At the DFT-r2SCAN level, AgAuZn₂ (I4̄m2) shows a net moment of 0.00 μB/atom.
According to DFT-HSE06, PtSe (P4₂/mmc) (temperature: 300) has a lattice thermal conductivity in its best direction at 300 K by the Boltzmann equation in HSE06 of 50.53 W/(m K), a mean lattice thermal conductivity with one isotope of each element at 300 K by the Boltzmann equation in HSE06 of 49.97 W/(m K), a share of the heat-carrying phonons' scattering that is by four-phonon collisions at 300 K by the Boltzmann equation in HSE06 of 7.9 %, a free path beyond which half of the heat is carried at 300 K by the Boltzmann equation in HSE06 of 220.7 nm, a lattice thermal conductivity along a at 300 K by the Boltzmann equation in HSE06 of 50.53 W/(m K) and a lattice thermal conductivity along b at 300 K by the Boltzmann equation in HSE06 of 50.53 W/(m K).
According to r2SCAN0, Sc2Ga2Hf5O16 (C2/m) has a theoretical least direct gap of 6.98 eV, a density of 7.32 g/cm³ and an energy above competing phases of 37 meV/atom.
At the DFT-HSE06 level, RbLi₂I₂Br (P4̄m2) shows a theoretical least direct gap of 5.02 eV.
At the r2SCAN+rVV10 level, MgZnGe2As4 (Pc) shows a theoretical band gap of 0.89 eV.
At the DFT-r2SCAN level, the (0001) surface of Hf5Al3N (P63/mcm) shows a surface energy of 2.11 J/m2.
At the DFT-HSE06 level, Al₃BS₆ (P6₃) shows a theoretical band gap of 3.88 eV.
According to DFT-r2SCAN, Ba₃Sr₂In₂Se₆ (R3̄m) has an energy of formation of -1.88 eV/atom.
At the DFT-r2SCAN level, the (110) face of Cs₂Hf₂Ge₃Ta₂O₁₆ (Cmm2) (remark: may be polar) shows a surface energy of 0.67 J/m2.
At the r2SCAN+rVV10 level, the (100) face of LiW₂O₄IBr₄ (P1̄) shows a surface energy of 0.10 J/m2.
At the r2SCAN+rVV10 level, BaY₃Te₄ (R3̄m) shows a volume of 31.8 Å³/atom.
According to anisotropic Eliashberg theory in r2SCAN, Mo₄TcSiB₂ (I4/mcm) (spin-orbit: if heavy) has a superconducting temperature by anisotropic Eliashberg theory in r2SCAN, with any correction for spin-orbit coupling of 15.6 K.